compound & functional & remark & thermochemical threshold energy at 0 K [eV] \\
\hline
dissociative electron ionisation of isolated ZnCl2(C2H4) (products: ZnCl2, C2H4⁺, 2 e⁻) & CCSD(T)//ωB97X-D3(BJ) & not checked against measurements & 10.83 \\
dissociative electron attachment to gas-phase LaCl2(NCO) forming NCO⁻ and LaCl2 & B2GP-PLYP-D3(BJ)//ωB97X-D3(BJ) & not checked against measurements & 1.71 \\
gas-phase dissociative electron attachment e⁻ + InMe(nBu) → In(nBu) + CH3⁻ & r2SCAN-D4//ωB97X-D3(BJ) & not checked against measurements & 1.27 \\
dissociative electron attachment to gas-phase LaO(OH) forming OH⁻ and LaO & r2SCAN-D4//ωB97X-D3(BJ) & not checked against measurements & 3.10 \\
gas-phase electron-impact dissociative ionization SeO2Cl + e⁻ → O⁺ + SeOCl + 2e⁻ & r2SCAN-D4//ωB97X-D3(BJ) & not checked against measurements & 16.33 \\
gas-phase ion-pair formation e⁻ + FeCp(OH) → Fe(OH)⁺ + Cp⁻ + e⁻ & PBE0-D3(BJ)//ωB97X-D3(BJ) & not checked against measurements & 9.42 \\
Al⁺ + NH2⁻ ion-pair channel in electron collisions with gas-phase Al(NH2) & ωB97M-V//ωB97X-D3(BJ) & not checked against measurements & 9.42 \\
gas-phase ion-pair formation e⁻ + MoO2Cl(OEt) → MoO2Cl⁻ + OEt⁺ (rearranged) + e⁻ & B2GP-PLYP-D3(BJ)//ωB97X-D3(BJ) & not checked against measurements; a ground state's spin is unsure & 8.40 \\